Relaxed structures from a DFT study of a Si dangling bond (backed by two Si and one O) near the interface of Al2O3 on Si(001)

They can include metastable forms and reference structures, such as a clean host or a free molecule. Learned potentials proposed many of the starting structures, and made any amorphous part.

A reaction's end (Al54H6NO93Si104, net moment 1 μB), relaxed in r2SCAN:
258
Lattice="10.8885 0 0 0 10.8885 0 0.0498 0.3116 31.9149" pbc="T T T"
O 1.292 4.318 0.062
O 4 7.124 0.102
Si 5.876 10.545 0.422
Si 5.088 5.962 0.524
Si 8.336 2.572 0.557
Si 0.104 5.391 0.551
Si 7.661 8.831 0.634
Si 10.658 0.443 0.699
Si 2.4 3.275 0.703
Si 3.036 8.3 0.73
H 4.224 1.67 0.762
Si 1.342 7.015 1.801
Si 6.784 7.014 1.839
Si 6.874 1.312 1.881
Si 9.491 4.19 1.889
Si 4.072 4.35 1.933
Si 9.449 9.693 1.885
Si 1.375 1.572 1.98
Si 4.327 9.681 2.045
Si 5.492 2.852 3.143
Si 2.814 0.167 3.24
Si 8.147 5.614 3.178
Si 0.004 8.345 3.188
Si 10.84 2.884 3.333
Si 2.671 5.673 3.282
Si 8.207 0.135 3.379
Si 5.526 8.261 3.404
Si 4.128 1.557 4.597
Si 6.807 4.239 4.555
Si 1.353 4.267 4.635
Si 9.528 6.972 4.566
Si 1.384 9.699 4.565
Si 9.534 1.521 4.708
Si 4.067 6.961 4.676
Si 6.859 9.653 4.725
Si 0.046 0.15 5.983
Si 5.463 0.175 5.993
Si 2.743 2.894 5.964
Si 8.15 2.908 5.989
Si 5.45 5.575 5.965
Si 10.883 5.629 5.974
Si 8.223 8.294 6.028
Si 2.718 8.352 5.983
Si 1.394 1.518 7.342
Si 4.101 4.236 7.337
Si 9.532 4.259 7.342
Si 6.819 6.933 7.344
Si 1.371 6.98 7.346
Si 4.088 9.696 7.346
Si 6.819 1.532 7.365
Si 9.585 9.682 7.353
Si 2.735 0.153 8.716
Si 8.211 0.158 8.698
Si 5.45 2.894 8.71
Si 10.898 2.877 8.691
Si 2.75 5.605 8.688
Si 8.184 5.6 8.72
Si 0.034 8.338 8.721
Si 5.461 8.319 8.692
Si 4.1 1.518 10.048
Si 1.379 4.242 10.038
Si 6.846 9.676 10.046
Si 9.552 1.515 10.092
Si 6.829 4.235 10.075
Si 4.115 6.949 10.072
Si 9.546 6.991 10.058
Si 1.378 9.685 10.101
Si 5.504 0.185 11.374
Si 2.723 2.857 11.392
Si 8.159 2.863 11.447
Si 0.023 5.623 11.379
Si 5.517 5.619 11.447
Si 2.744 8.301 11.428
Si 8.192 8.328 11.445
Si 10.9 0.147 11.481
Si 4.145 4.181 12.698
Si 9.523 4.295 12.718
Si 4.167 9.69 12.681
Si 1.388 1.524 12.816
Si 6.817 1.486 12.846
Si 1.364 6.939 12.791
Si 6.887 6.97 12.862
Si 9.506 9.685 12.86
Si 2.807 5.523 14.014
Si 10.829 2.946 14.066
Si 5.513 8.425 14.11
Si 2.838 10.993 14.069
Si 5.434 2.865 14.172
Si 8.256 5.574 14.239
Si 10.863 8.279 14.179
Si 8.137 0.149 14.286
Si 4.135 6.974 15.266
Si 1.432 4.192 15.372
Si 1.422 9.677 15.383
Si 9.488 1.66 15.53
Si 6.809 4.196 15.546
Si 4.091 1.47 15.564
Si 9.586 6.938 15.697
Si 6.756 9.679 15.726
Si 0.448 0.609 16.428
Si 2.154 2.284 16.576
Si 2.663 8.139 16.627
Si 5.669 5.905 16.655
Si 0.512 5.804 16.77
Si 7.945 2.73 17.046
Si 7.962 8.094 17.037
Si 5.585 0.427 17.1
O 1.564 7.018 17.18
O 6.838 6.899 17.305
O 6.96 1.381 17.515
H 4.868 5.37 17.773
O 3.601 8.718 17.797
H 0.138 0.325 17.858
O 2.208 2.353 18.24
O 0.436 5.029 18.214
O 8.514 8.748 18.404
O 8.281 3.349 18.477
O 5.192 0.369 18.739
Al 1.086 3.622 19.25
Al 1.626 0.849 19.286
O 1.519 10.024 19.275
Al 7.031 0.885 19.408
Al 3.75 8.268 19.455
O 8.793 0.61 19.601
O 2.53 4.671 19.579
O 5.451 7.62 19.595
O 0.358 2.051 19.686
Al 1.186 6.045 19.746
O 5.455 4.691 19.825
O 7.943 5.619 19.856
Al 8.66 9.638 19.934
Al 6.282 6.162 20.021
O 2.27 7.47 20.003
Al 7.63 3.781 20.145
O 10.712 7.202 20.088
O 6.592 2.288 20.323
Al 0.878 8.776 20.348
O 6.918 10.166 20.324
Al 4.45 0.199 20.425
O 2.906 1.045 20.511
Al 9.842 1.603 20.627
Al 3.932 4.424 20.566
O 0.319 4.673 20.586
Al 9.141 6.636 20.698
O 4.299 9.393 20.711
O 10.192 9.627 20.799
Al 6.043 8.706 20.977
O 8.1 8.111 21.086
O 9.082 3.136 21.158
O 4.158 3.033 21.624
O 6.128 6.62 21.779
O 5.237 0.726 21.935
O 10.627 0.93 22.043
O 3.43 5.49 21.998
Al 2.846 1.899 22.062
Al 5.869 2.495 22.068
O 6.946 4.054 22.056
Al 10.453 4.441 22.142
O 1.403 9.205 22.103
O 9.104 5.693 22.227
O 1.557 3.105 22.387
Al 10.672 10.03 22.509
Al 4.676 6.461 22.747
O 6.243 9.134 22.743
O 7.384 1.667 22.91
Al 8.234 8.446 22.886
Al 6.691 10.927 22.913
Al 8.348 3.114 22.968
Al 2.196 4.642 22.974
O 0.74 5.6 23.06
Al 7.247 5.573 23.095
O 10.022 8.298 23.174
O 8.383 10.219 23.248
O 2.206 0.882 23.33
O 4.003 7.959 23.253
O 10.094 3.171 23.438
Al 2.446 8.76 23.405
Al 0.458 1.815 23.496
O 5.303 2.722 23.97
O 5.511 5.564 23.983
Al 10.924 6.986 23.95
O 7.689 7.145 23.952
O 10.803 10.797 24.237
O 7.978 4.343 24.305
Al 5.003 9.17 24.269
O 3.01 4.14 24.438
O 5.755 10.82 24.506
O 1.484 7.835 24.573
Al 4.775 4.201 24.709
O 3.218 9.742 24.73
Al 9.178 10.497 24.828
Al 2.15 0.429 25.081
Al 5.084 1.411 25.091
O 1.055 2.053 25.288
O 10.278 6.156 25.367
Al 8.9 5.053 25.59
Al 7.432 7.674 25.637
O 5.739 8.262 25.617
O 3.456 1.56 25.701
O 8.573 9.065 25.696
Al 2.334 3.146 25.85
O 8.637 0.672 26.141
Al 2.031 8.438 26.192
O 7.74 6.086 26.43
O 1.454 10.219 26.443
O 4.517 4.325 26.489
O 5.89 2.005 26.566
O 1.856 4.881 26.586
O 3.491 7.402 26.721
O 9.893 4.223 26.824
Al 0.292 5.747 26.938
Al 7.4 1.373 27.127
Al 3.409 5.679 27.056
O 0.839 7.519 27.195
Al 5.189 8.074 27.363
Al 8.261 9.72 27.366
O 2.769 2.87 27.738
Al 4.752 2.851 27.687
O 7.275 8.268 27.667
Al 0.425 10.861 27.745
Al 9.695 2.97 27.999
O 9.963 9.714 27.971
O 7.082 10.87 28.127
O 7.982 2.634 28.17
O 5.669 6.526 28.238
Al 7.633 6.574 28.155
O 4.661 9.431 28.244
O 10.656 1.528 28.346
O 9.469 6.868 28.493
Al 10.676 8.121 28.498
O 0.536 5.226 28.713
O 4.463 1.328 28.82
O 3.341 5.271 28.84
Al 2.719 1.522 28.936
Al 1.931 4.19 28.861
O 1.807 10.929 28.946
O 5.613 3.76 28.979
Al 5.503 10.679 29.034
O 7.97 5.216 29.283
Al 5.022 5.403 29.414
Al 7.312 3.624 29.524
Al 9.817 5.412 29.621
O 9.911 3.513 29.692
O 1.695 2.692 29.917
O 0.59 8.565 29.912
Al 10.874 2.087 30.204
Al 1.393 9.948 30.397
O 5.911 10.611 30.711
O 0.388 0.439 31.047
O 5.529 5.598 31.029
H 4.799 1.957 31.118
O 7.496 3.123 31.151
O 10.182 6.083 31.171
H 8.216 8.681 31.218
O 2.652 9.702 31.514
H 3.676 0.848 31.646
N 4.512 1.373 31.901
O 9.771 2 31.89

A reaction's end (Al54H6NO93Si104, net moment 1 μB), relaxed in r2SCAN:
258
Lattice="10.8885 0 0 0 10.8885 0 0.0498 0.3116 31.9149" pbc="T T T"
O 1.513 4.193 0.067
O 4.047 7.108 0.073
H 4.603 2.078 0.479
Si 8.376 2.577 0.544
Si 0.273 5.277 0.539
Si 5.082 5.921 0.544
Si 6.016 10.426 0.504
Si 7.741 8.759 0.634
Si 10.683 0.439 0.681
Si 3.058 8.269 0.703
Si 2.537 3.213 0.913
Si 1.399 6.969 1.801
Si 6.803 6.964 1.831
Si 6.891 1.339 1.854
Si 9.574 4.16 1.869
Si 9.494 9.697 1.884
Si 1.391 1.51 2.022
Si 4.322 9.675 2.01
Si 4.118 4.405 2.088
Si 5.522 2.836 3.181
Si 8.214 5.593 3.151
Si 0.035 8.305 3.164
Si 2.856 0.143 3.256
Si 10.871 2.862 3.347
Si 8.219 0.13 3.358
Si 2.682 5.708 3.362
Si 5.548 8.258 3.376
Si 4.156 1.536 4.623
Si 6.872 4.224 4.553
Si 9.559 6.956 4.564
Si 1.416 9.663 4.557
Si 9.558 1.498 4.709
Si 1.37 4.253 4.665
Si 4.113 6.977 4.708
Si 6.882 9.64 4.714
Si 0.074 0.124 5.965
Si 5.487 0.159 5.995
Si 2.774 2.876 5.971
Si 8.194 2.891 5.991
Si 5.497 5.562 5.951
Si 10.896 5.622 5.984
Si 2.747 8.346 5.998
Si 8.253 8.278 6.012
Si 1.415 1.499 7.333
Si 4.137 4.227 7.326
Si 6.852 6.921 7.337
Si 1.397 6.966 7.347
Si 9.611 9.665 7.341
Si 6.849 1.519 7.358
Si 9.559 4.246 7.35
Si 4.113 9.691 7.354
Si 2.758 0.148 8.711
Si 8.242 0.146 8.682
Si 0.034 2.858 8.681
Si 5.476 2.88 8.696
Si 2.781 5.592 8.675
Si 8.209 5.591 8.715
Si 0.057 8.323 8.711
Si 5.485 8.302 8.68
Si 4.122 1.512 10.04
Si 1.406 4.228 10.025
Si 6.87 9.665 10.031
Si 9.574 1.503 10.085
Si 6.848 4.226 10.066
Si 4.138 6.938 10.063
Si 9.568 6.981 10.052
Si 1.397 9.676 10.092
Si 5.526 0.174 11.357
Si 2.745 2.849 11.383
Si 8.18 2.853 11.434
Si 0.047 5.611 11.363
Si 5.536 5.609 11.436
Si 2.763 8.29 11.414
Si 8.211 8.319 11.433
Si 0.03 0.138 11.471
Si 4.162 4.175 12.69
Si 9.542 4.288 12.703
Si 4.186 9.683 12.666
Si 1.405 1.518 12.806
Si 6.834 1.478 12.833
Si 1.382 6.931 12.778
Si 6.905 6.962 12.849
Si 9.521 9.678 12.849
Si 2.823 5.518 14.003
Si 10.843 2.939 14.053
Si 5.528 8.417 14.097
Si 2.856 10.985 14.053
Si 5.45 2.856 14.159
Si 8.274 5.569 14.223
Si 10.876 8.271 14.164
Si 8.153 0.143 14.276
Si 4.148 6.97 15.258
Si 1.443 4.19 15.361
Si 1.436 9.669 15.366
Si 9.5 1.656 15.522
Si 6.826 4.192 15.531
Si 4.102 1.466 15.552
Si 9.596 6.937 15.688
Si 6.767 9.673 15.715
Si 0.466 0.604 16.411
Si 2.163 2.283 16.561
Si 5.683 5.898 16.642
Si 2.671 8.134 16.615
Si 0.52 5.802 16.757
Si 7.952 2.727 17.036
Si 7.967 8.091 17.032
Si 5.592 0.422 17.085
O 1.575 7.012 17.179
O 6.845 6.893 17.309
O 6.963 1.38 17.509
H 0.162 0.323 17.845
H 4.882 5.356 17.757
O 3.595 8.723 17.792
O 2.203 2.355 18.229
O 0.432 5.032 18.207
O 8.506 8.745 18.407
O 8.277 3.345 18.473
O 5.198 0.366 18.732
Al 1.085 3.623 19.235
Al 1.618 0.85 19.268
O 1.514 10.024 19.283
Al 7.024 0.889 19.396
Al 3.736 8.275 19.449
O 8.787 0.612 19.596
O 2.529 4.673 19.568
O 5.439 7.626 19.594
O 0.354 2.054 19.681
Al 1.179 6.048 19.731
O 5.459 4.689 19.822
O 7.937 5.622 19.851
Al 8.651 9.643 19.931
Al 6.276 6.169 20.005
O 2.261 7.473 20.005
Al 7.617 3.784 20.131
O 10.704 7.204 20.086
O 6.584 2.288 20.32
Al 0.868 8.777 20.348
O 6.912 10.176 20.336
Al 4.446 0.203 20.412
O 2.902 1.05 20.497
Al 9.834 1.611 20.616
Al 3.93 4.425 20.552
O 0.321 4.675 20.581
Al 9.13 6.645 20.69
O 4.289 9.398 20.709
O 10.179 9.626 20.802
Al 6.032 8.712 20.972
O 8.087 8.115 21.086
O 9.073 3.145 21.152
O 4.148 3.039 21.621
O 6.121 6.619 21.77
O 5.22 0.732 21.934
O 10.611 0.933 22.039
O 3.423 5.496 21.983
Al 2.838 1.895 22.05
Al 5.86 2.497 22.059
O 6.936 4.056 22.054
Al 10.436 4.445 22.128
O 1.389 9.207 22.109
O 9.093 5.704 22.224
O 1.546 3.097 22.381
Al 10.657 10.036 22.509
Al 4.665 6.467 22.733
O 6.224 9.133 22.744
O 7.374 1.667 22.908
Al 2.186 4.642 22.949
Al 8.217 8.446 22.885
Al 6.674 10.929 22.904
Al 8.333 3.119 22.961
O 0.73 5.599 23.054
Al 7.235 5.579 23.084
O 10.006 8.306 23.178
O 2.195 0.876 23.322
O 3.994 7.959 23.264
O 8.356 10.216 23.262
O 10.079 3.18 23.432
Al 2.438 8.761 23.404
Al 0.443 1.824 23.481
Al 10.914 6.989 23.936
O 5.302 2.729 23.969
O 5.499 5.577 23.977
O 7.667 7.149 23.957
O 10.769 10.811 24.241
O 7.961 4.352 24.304
Al 4.995 9.17 24.278
O 3.01 4.135 24.409
O 5.74 10.823 24.504
O 1.477 7.832 24.57
Al 4.768 4.21 24.694
O 3.205 9.74 24.74
Al 9.154 10.477 24.838
Al 2.141 0.442 25.071
Al 5.078 1.419 25.085
O 1.043 2.064 25.269
O 10.256 6.169 25.353
Al 8.879 5.067 25.586
Al 7.415 7.678 25.641
O 3.448 1.571 25.698
O 5.728 8.292 25.656
O 8.568 9.044 25.712
Al 2.312 3.172 25.815
O 8.578 0.602 26.2
Al 2.023 8.452 26.181
O 1.433 10.23 26.426
O 4.512 4.351 26.48
O 1.859 4.931 26.516
O 7.732 6.101 26.453
O 5.883 2.014 26.565
O 9.884 4.229 26.803
O 3.491 7.444 26.765
Al 0.295 5.758 26.897
Al 3.395 5.709 27.039
Al 7.369 1.375 27.175
O 0.82 7.533 27.18
Al 5.205 8.12 27.426
Al 8.236 9.757 27.37
O 2.711 2.902 27.692
Al 4.734 2.877 27.657
O 7.263 8.298 27.7
Al 0.4 10.854 27.729
Al 9.698 2.981 27.984
O 9.941 9.721 27.977
O 7.982 2.659 28.166
Al 7.638 6.598 28.178
O 7.058 10.903 28.228
O 10.659 1.533 28.326
O 5.68 6.555 28.288
O 4.695 9.436 28.389
O 9.46 6.881 28.532
Al 10.664 8.131 28.489
O 0.538 5.222 28.662
O 4.41 1.368 28.768
Al 2.67 1.519 28.844
O 3.333 5.265 28.825
Al 1.92 4.188 28.854
O 1.793 10.913 28.912
O 5.601 3.764 28.974
Al 5.458 10.767 29.128
O 7.971 5.231 29.311
Al 5.01 5.41 29.411
Al 7.307 3.637 29.525
Al 9.842 5.406 29.614
O 9.935 3.515 29.673
O 1.714 2.68 29.905
O 0.574 8.569 29.904
Al 10.882 2.081 30.191
Al 1.41 9.936 30.378
O 5.663 10.982 30.856
O 0.426 0.439 31.033
H 4.324 3.099 30.979
O 7.527 3.142 31.146
O 5.427 5.452 31.068
O 10.367 5.984 31.154
H 8.2 8.707 31.155
H 3.609 1.663 31.39
O 2.66 9.645 31.482
N 3.879 2.581 31.742
O 9.796 1.988 31.852

A reaction's end (Al54H6NO93Si104, net moment 1 μB), relaxed in r2SCAN:
258
Lattice="10.8885 0 0 0 10.8885 0 0.0498 0.3116 31.9149" pbc="T T T"
O 1.479 4.156 0.069
O 4.004 7.078 0.119
Si 8.312 2.582 0.518
Si 0.262 5.23 0.521
Si 5.068 5.89 0.521
Si 6.04 10.238 0.46
Si 10.635 0.436 0.639
Si 2.544 3.018 0.627
Si 7.771 8.612 0.607
Si 3.019 8.242 0.737
H 5.572 1.693 0.787
Si 6.746 1.346 1.748
Si 1.372 6.917 1.802
Si 9.467 9.658 1.843
Si 9.552 4.129 1.862
Si 4.093 4.229 1.911
Si 6.782 6.898 1.852
Si 1.376 1.481 1.962
Si 4.327 9.632 2.02
Si 2.837 0.122 3.229
Si 5.512 2.837 3.216
Si 8.201 5.541 3.172
Si 0.017 8.286 3.156
Si 8.16 0.081 3.312
Si 10.868 2.819 3.317
Si 2.699 5.574 3.26
Si 5.54 8.211 3.384
Si 1.409 9.635 4.539
Si 4.132 1.515 4.61
Si 1.363 4.21 4.631
Si 6.857 4.2 4.585
Si 4.088 6.886 4.646
Si 9.543 6.935 4.555
Si 9.526 1.452 4.654
Si 6.861 9.608 4.707
Si 0.053 0.092 5.945
Si 5.47 0.128 5.988
Si 2.745 2.848 5.972
Si 8.186 2.847 5.986
Si 5.48 5.539 5.966
Si 10.897 5.585 5.961
Si 2.737 8.283 5.958
Si 8.235 8.258 6.013
Si 1.388 1.468 7.327
Si 4.117 4.196 7.327
Si 9.552 4.213 7.335
Si 1.385 6.933 7.335
Si 6.833 6.904 7.343
Si 4.095 9.642 7.33
Si 9.599 9.641 7.337
Si 6.834 1.485 7.356
Si 2.739 0.107 8.697
Si 8.226 0.117 8.689
Si 0.022 2.835 8.688
Si 5.465 2.854 8.698
Si 2.766 5.565 8.681
Si 8.198 5.56 8.708
Si 0.048 8.297 8.707
Si 5.471 8.284 8.689
Si 4.106 1.479 10.03
Si 1.393 4.205 10.03
Si 9.556 6.955 10.047
Si 6.855 9.644 10.04
Si 9.558 1.481 10.087
Si 6.837 4.202 10.066
Si 4.123 6.916 10.067
Si 1.384 9.649 10.092
Si 5.51 0.155 11.366
Si 2.735 2.822 11.382
Si 8.166 2.833 11.442
Si 0.035 5.59 11.37
Si 5.526 5.588 11.441
Si 2.752 8.271 11.422
Si 8.202 8.296 11.436
Si 0.019 0.116 11.473
Si 4.151 4.153 12.691
Si 9.529 4.269 12.709
Si 4.172 9.665 12.676
Si 1.393 1.498 12.808
Si 6.818 1.462 12.839
Si 1.37 6.912 12.784
Si 6.893 6.945 12.855
Si 9.509 9.659 12.852
Si 2.813 5.498 14.008
Si 10.834 2.922 14.059
Si 5.52 8.404 14.106
Si 2.844 10.972 14.063
Si 5.438 2.843 14.168
Si 8.264 5.553 14.23
Si 10.867 8.258 14.17
Si 8.14 11.016 14.281
Si 4.138 6.954 15.26
Si 1.43 4.176 15.367
Si 1.422 9.661 15.373
Si 9.488 1.643 15.524
Si 6.815 4.181 15.537
Si 4.087 1.456 15.562
Si 9.586 6.926 15.689
Si 6.752 9.668 15.726
Si 0.446 0.591 16.425
Si 2.149 2.271 16.577
Si 5.676 5.889 16.648
Si 2.664 8.125 16.616
Si 0.509 5.794 16.761
Si 7.946 2.722 17.045
Si 7.963 8.087 17.034
Si 5.579 0.425 17.103
O 1.565 7.005 17.167
O 6.843 6.887 17.296
O 6.957 1.377 17.514
H 4.88 5.345 17.764
O 3.597 8.713 17.784
H 0.128 0.305 17.852
O 2.199 2.353 18.239
O 0.421 5.029 18.206
O 8.518 8.748 18.395
O 8.282 3.355 18.469
O 5.174 0.384 18.737
Al 1.617 0.857 19.292
Al 1.066 3.631 19.251
O 1.522 10.031 19.265
Al 7.021 0.897 19.413
Al 3.743 8.277 19.448
O 8.784 0.625 19.603
O 2.508 4.68 19.581
O 5.448 7.636 19.58
O 0.346 2.056 19.684
Al 1.172 6.055 19.749
O 5.422 4.717 19.822
O 7.931 5.629 19.854
Al 8.654 9.647 19.926
Al 6.267 6.174 20.019
O 2.262 7.48 19.998
Al 7.637 3.792 20.145
O 10.703 7.218 20.087
O 6.584 2.311 20.313
Al 0.872 8.792 20.346
O 6.911 10.171 20.301
Al 4.432 0.213 20.426
O 2.885 1.052 20.526
Al 9.834 1.612 20.634
Al 3.908 4.441 20.572
O 0.292 4.685 20.578
Al 9.133 6.647 20.699
O 4.29 9.403 20.704
O 10.189 9.653 20.788
Al 6.036 8.718 20.969
O 8.097 8.126 21.081
O 9.076 3.147 21.161
O 4.137 3.043 21.615
O 6.113 6.65 21.77
O 5.24 0.743 21.92
O 6.935 4.079 22.045
O 3.416 5.505 22.007
O 10.623 0.951 22.052
Al 2.818 1.922 22.069
Al 5.854 2.518 22.061
Al 10.453 4.453 22.149
O 1.395 9.233 22.097
O 9.097 5.706 22.228
O 1.538 3.136 22.395
Al 10.661 10.054 22.508
Al 4.66 6.489 22.741
O 6.242 9.156 22.733
O 7.371 1.693 22.909
Al 8.218 8.469 22.884
Al 6.685 10.951 22.912
Al 8.333 3.14 22.97
Al 2.186 4.663 22.997
O 0.735 5.629 23.047
Al 7.229 5.599 23.092
O 3.993 7.991 23.245
O 10.011 8.327 23.157
O 2.188 0.913 23.349
O 8.374 10.242 23.253
O 10.079 3.188 23.45
Al 2.439 8.795 23.402
Al 0.443 1.827 23.527
O 5.279 2.757 23.949
Al 10.917 7.02 23.928
O 5.496 5.593 23.973
O 7.675 7.169 23.953
O 10.79 10.828 24.249
O 7.95 4.371 24.302
Al 4.991 9.199 24.264
O 2.984 4.176 24.472
O 5.737 10.848 24.489
O 1.473 7.868 24.562
Al 4.761 4.232 24.709
O 3.209 9.775 24.724
Al 9.171 10.499 24.838
Al 2.155 0.457 25.11
Al 5.081 1.446 25.075
O 1.055 2.074 25.325
O 10.267 6.175 25.329
Al 8.874 5.092 25.576
Al 7.427 7.717 25.644
O 5.729 8.307 25.617
O 3.46 1.598 25.695
O 8.614 9.056 25.697
Al 2.362 3.138 25.9
O 8.551 0.621 26.163
Al 2.014 8.472 26.19
O 5.882 2.033 26.538
O 4.527 4.374 26.481
O 7.756 6.142 26.45
O 1.488 10.25 26.49
O 1.86 4.873 26.667
O 3.48 7.456 26.719
O 9.887 4.248 26.772
Al 0.277 5.776 26.885
Al 3.442 5.731 27.058
O 0.794 7.54 27.142
Al 7.356 1.389 27.156
Al 5.197 8.147 27.38
Al 8.281 9.798 27.355
O 7.253 8.347 27.641
Al 4.749 2.856 27.692
O 2.848 2.91 27.818
Al 0.506 10.934 27.816
Al 9.654 3.013 27.954
O 9.991 9.789 27.952
O 7.937 2.713 28.101
O 5.66 6.588 28.236
Al 7.62 6.663 28.17
O 7.094 10.918 28.224
O 10.559 1.546 28.335
O 4.687 9.452 28.342
Al 10.675 8.188 28.459
O 9.407 7.011 28.603
Al 1.868 4.288 28.708
O 0.447 5.317 28.654
O 4.527 1.378 28.801
O 3.314 5.354 28.835
O 5.614 3.817 28.956
O 1.888 11.128 29.023
Al 5.477 10.763 29.087
Al 2.828 1.741 29.302
O 7.936 5.305 29.295
Al 5.006 5.441 29.384
Al 7.323 3.687 29.492
Al 9.786 5.474 29.611
O 9.777 3.567 29.652
O 1.46 2.899 29.792
O 0.696 8.668 29.794
Al 10.779 2.146 30.133
Al 1.468 10.032 30.372
O 5.693 10.807 30.836
O 0.381 0.48 31.01
O 5.498 5.561 31.016
H 4.391 2.73 31.058
O 7.486 3.193 31.129
N 3.475 2.314 31.249
O 10.334 5.995 31.174
H 8.257 8.525 31.15
O 2.604 9.669 31.582
H 3.741 1.444 31.72
O 9.727 1.989 31.856
